First-principles data

Formula	Space group	System	Theory	Result
Zr<sub>5</sub>Zn	No. 123	(110) surface plane, 6.7 Å thin film	hybrid DFT (HSE06)	calculated band gap 0.0 eV
CoGaGe	F-43m	(110) surface, 11.8 Å film	hybrid DFT (HSE06)	work function 4.7 eV